{"compound": "monoclinic Au1 I1", "space_group": "C2/m", "method": "DFT-LDA", "remark": "doubtful", "hole mass (harmonic mean over directions) [m_e]": 0.571}
{"compound": "monoclinic ordered Mg0.25Zn0.75S0.5Te0.25Se0.25", "space_group": "Pm", "method": "WC", "hole mass (harmonic mean over directions) [m_e]": 0.328, "energy of mixing from MgZn3S2Te2 and MgZn3S2Se2 in the Pm structure [meV/atom]": -11.50}
{"compound": "ScMoO4F", "space_group": "C2/m", "method": "r2SCAN meta-GGA", "remark": "doubtful", "hole mass (harmonic mean over directions) [m_e]": 4.754}
{"compound": "monoclinic Hf2 S8 Sn1 Zr1", "space_group": "C2/m", "system": "sheet, 2-layer slab", "method": "r2SCAN+D3(BJ)", "hole mass (harmonic mean over directions) [m_e]": 0.379}
{"compound": "monoclinic Mg3 S1 Se2", "space_group": "Pm", "method": "r2SCAN meta-GGA", "remark": "doubtful", "hole mass (harmonic mean over directions) [m_e]": 0.693}
{"compound": "rhombohedral Cl4 O1 S3 U2", "space_group": "R3m", "method": "HSE06+D3(BJ)", "hole mass (harmonic mean over directions) [m_e]": 3.605, "shear modulus (Hill average) [GPa]": 17.12, "Young's modulus (Hill average) [GPa]": 41.58, "highest zone-centre vibration of the computed cell [cm⁻¹]": 1006, "Poisson's ratio (Hill average)": 0.214}
{"compound": "cubic F6 Ge1 Sr1", "space_group": "Fm-3m", "method": "r2SCAN meta-GGA", "remark": "doubtful", "hole mass (harmonic mean over directions) [m_e]": 6.624}
{"compound": "monoclinic ordered In0.6Ga0.4P0.6Sb0.4", "space_group": "Cm", "method": "r2SCAN+D4", "hole mass (harmonic mean over directions) [m_e]": 0.093}
{"compound": "orthorhombic ordered Hg0.25Zn0.75S0.5Se0.5", "space_group": "Pmm2", "method": "GGA-PBEsol", "hole mass (harmonic mean over directions) [m_e]": 0.205}
{"compound": "monoclinic Al6 As1 Sb5", "space_group": "C2", "method": "DFT-LDA", "hole mass (harmonic mean over directions) [m_e]": 0.195}
{"compound": "monoclinic Hf1 S1 Se1", "space_group": "C2/c", "system": "sheet, 2-layer slab", "method": "DFT-LDA", "hole mass (harmonic mean over directions) [m_e]": 0.197}
{"compound": "tetragonal Cd2 Hg1 S4 Sn1", "space_group": "I-4", "method": "GGA-PBEsol", "hole mass (harmonic mean over directions) [m_e]": 0.854}
{"compound": "cubic Ba4 Bi1 Hg4 K4 Sb3", "space_group": "P-43m", "method": "GGA-PBEsol", "hole mass (harmonic mean over directions) [m_e]": 0.287, "shear modulus (Hill average) [GPa]": 15.49, "Young's modulus (Hill average) [GPa]": 38.69, "highest zone-centre vibration of the computed cell [cm⁻¹]": 131.8, "energy of mixing from KBaHgBi and KBaHgSb in the F-43m structure [meV/atom]": 0.085, "Poisson's ratio (Hill average)": 0.249}
{"compound": "orthorhombic ordered Ge0.5Sn0.25Si0.25O2", "space_group": "Imm2", "method": "TASK", "hole mass (harmonic mean over directions) [m_e]": 1.348}
{"compound": "GaCl", "space_group": "C2/m", "system": "sheet, 3 layers", "method": "DFT-LDA", "hole mass (harmonic mean over directions) [m_e]": 0.097}
{"compound": "monoclinic ordered Sr0.5Ca1.5SCl2", "space_group": "Pm", "method": "r2SCAN+D3(BJ)", "hole mass (harmonic mean over directions) [m_e]": 1.083, "shear modulus (Hill average) [GPa]": 13.80, "Young's modulus (Hill average) [GPa]": 34.80, "energy of mixing from Ca2SCl2 and Sr2SCl2 in the R-3m structure [meV/atom]": 7.278, "Poisson's ratio (Hill average)": 0.261}
{"compound": "orthorhombic Cs1 K1 S1", "space_group": "Pnma", "method": "SCAN", "remark": "doubtful", "hole mass (harmonic mean over directions) [m_e]": 1.883}
{"compound": "monoclinic ordered FrNa1.5Li0.5P", "space_group": "Pm", "method": "r2SCAN meta-GGA", "remark": "doubtful", "hole mass (harmonic mean over directions) [m_e]": 1.175}
{"compound": "MgZrTiO5", "space_group": "C2/m", "method": "r2SCAN meta-GGA", "remark": "doubtful", "hole mass (harmonic mean over directions) [m_e]": 1.741}
{"compound": "SnSi2GeSe8", "space_group": "C2", "method": "GGA-PBEsol", "hole mass (harmonic mean over directions) [m_e]": 0.481, "shear modulus (Hill average) [GPa]": 11.50, "Young's modulus (Hill average) [GPa]": 28.58, "highest zone-centre vibration of the computed cell [cm⁻¹]": 446.9, "energy of mixing from SnGe3Se8 and SnSi3Se8 in the C2 structure [meV/atom]": -5.241, "Poisson's ratio (Hill average)": 0.243}
{"compound": "orthorhombic ordered In0.25Al0.625Ga0.125Sb0.25As0.75", "space_group": "Fmm2", "method": "r2SCAN meta-GGA", "hole mass (harmonic mean over directions) [m_e]": 0.193, "energy of mixing from InAl3SbAs3 and InGa3SbAs3 in the Pmm2 structure [meV/atom]": -2.816}
{"compound": "SnGeBi4Te8", "space_group": "P2/m", "system": "sheet, 2 layers", "method": "rVV10", "remark": "doubtful", "hole mass (harmonic mean over directions) [m_e]": 0.425}
{"compound": "AgP2BiSe6", "space_group": "R-3", "method": "r2SCAN+D3(BJ)", "hole mass (harmonic mean over directions) [m_e]": 1.390}
{"compound": "monoclinic ordered W0.4Mo0.6S0.8Se1.2", "space_group": "Cm", "method": "HSE12s", "hole mass (harmonic mean over directions) [m_e]": 0.746}
{"compound": "orthorhombic NaCN4H3O", "space_group": "Pmma", "method": "MS1", "remark": "doubtful", "hole mass (harmonic mean over directions) [m_e]": 1.828}
{"compound": "tetragonal O5 Sc2 Si1", "space_group": "I41/amd", "method": "r2SCAN meta-GGA", "hole mass (harmonic mean over directions) [m_e]": 1.735, "shear modulus (Hill average) [GPa]": 96.26, "Young's modulus (Hill average) [GPa]": 244.6, "elastic constant C11 [GPa]": 358.2, "elastic constant C12 [GPa]": 120.2, "elastic constant C13 [GPa]": 113.0}
{"compound": "Mg12S10TeSe", "space_group": "C2", "method": "HSE06 hybrid DFT", "remark": "doubtful", "hole mass (harmonic mean over directions) [m_e]": 0.932}
{"compound": "trigonal Cl6 Cs2 Pb1", "space_group": "P-3m1", "method": "r2SCAN+D3(BJ)", "remark": "doubtful", "hole mass (harmonic mean over directions) [m_e]": 3.013}
{"compound": "orthorhombic In1 Ni2 Sb1 Ti1 Zr1", "space_group": "Fdd2", "method": "r2SCAN+rVV10", "hole mass (harmonic mean over directions) [m_e]": 0.854}
{"compound": "triclinic ordered Mg0.75Cd0.25TiN2", "space_group": "P1", "method": "optB88-vdW", "hole mass (harmonic mean over directions) [m_e]": 0.943}
{"compound": "AlGaS2I2", "space_group": "Pc", "method": "LAK", "hole mass (harmonic mean over directions) [m_e]": 0.801}
{"compound": "orthorhombic ordered AuAl0.5Ga0.5S2", "space_group": "I222", "method": "rev-vdW-DF2", "hole mass (harmonic mean over directions) [m_e]": 0.273, "shear modulus (Hill average) [GPa]": 16.82, "Young's modulus (Hill average) [GPa]": 42.42, "highest zone-centre vibration of the computed cell [cm⁻¹]": 448.6, "energy of mixing from AuAlS2 and AuGaS2 in the Ibam structure [meV/atom]": 2.147, "Poisson's ratio (Hill average)": 0.261}